DFT results

With MACE-MPA-0 (machine-learned potential), we obtain for Mg₃CdHgSSe₄ (Pm, #6) (biaxial ε∥ = +1.2%, (001) plane) a strain-induced change in total energy of 2.046 meV/atom and a mean in-plane stress σ∥ (positive = tensile) of 0.975 GPa. Calculations on TiTaC₂ (P4/mmm, #123) (fixed ZrTaC₂ cell) with PET-MAD-S 1.6 (machine-learned potential) yield a lowest Γ-point phonon frequency excluding acoustic modes (imaginary reported as negative) of 149.7 cm-1. Calculations on HfNbTi₂O₈ (Cm, #8) (biaxial ε∥ = -0.75%, (001) plane) with DFT-PBE (remark: doubtful) yield a density of electronic states g(E) within roughly 0.4 eV on either side of the Fermi level of 0.353 states/eV per atom. With DFT (LDA), we obtain for GaVGe₂ (R3m, #160) (remark: doubtful: it includes the strain energy of another functional's geometry) a formation enthalpy of 0.17 eV atom⁻¹. With GW (G0W0@PBE), we obtain for SiGe (R3̄m, #166) a calculated Eg (direct) of 1.082 eV. Calculations on InGa2PAs2 (P3m1) with DFT-HSE06 yield a calculated band-gap energy of 0.63 eV. Calculations on SnSi4CGe4 (Cm) (-0.8% biaxial strain in the (001) plane) with DFT-r2SCAN yield a density of electronic states g(E) within roughly 0.2 eV on either side of the Fermi level of 0.069 states/eV per atom, a strain-induced change in total energy of 1.549 meV/atom and a mean in-plane stress σ∥ (positive = tensile) of -1.511 GPa. Calculations on HfZrSn₂O₈ (Pmmm, #47) with DFT-r2SCAN yield an average volume per atom of 12.4 Å³ per atom.